DFT results

formula; symmetry; theory; result
trigonal RbTlThCl6; P-31c, No. 163; r²SCAN+rVV10; "energy above hull 88 meV/atom; cohesive energy 4.13 eV/atom; density 3.85 g/cm³; formation energy with spin-orbit coupling -2.172 eV/atom"
tetragonal SrPuGe; P4/nmm, No. 129; r2SCAN; "absorption of a small sphere in water (400 to 700 nm) 13 μm²/μm³; absorption of a small sphere in water (700 to 1350 nm) 7.9 μm²/μm³"
hexagonal LaAgAl; P-62m, No. 189; r2SCAN; calculated band gap 0.00 eV
LaMg2InGa; I4mm; r2SCAN; "electrons per atom (filled shells, La 5d) 2.2; band centre from the Fermi level (filled shells, La 5d) -1.76 eV; electrons per atom (filled shells, La 4f) 0.1; band centre from the Fermi level (filled shells, La 4f) -1.22 eV; electrons per atom (filled shells, In 5s) 1.3; band centre from the Fermi level (filled shells, In 5s) -5.88 eV"